Calculated properties

Pbca-HfO2 (antipolar orthorhombic polymorph), in-plane cell vectors of the polar phase's (111) plane scaled by 0% biaxial strain, own orientation of lowest energy by r2SCAN+rVV10 → average Bader charge per Hf atom 2.73 e, average Bader charge per O atom -1.37 e
monoclinic (P21/c) Hf0.5Zr0.5O2, clamped to the polar phase's (111) plane at 0% biaxial strain, in its own lowest orientation, one quasi-random Hf16Zr16O64 cell by r2SCAN+rVV10 (remark: the monoclinic phase is strongly distorted) → average Bader charge per Hf atom 2.73 e, average Bader charge per Zr atom 2.69 e, average Bader charge per O atom -1.36 e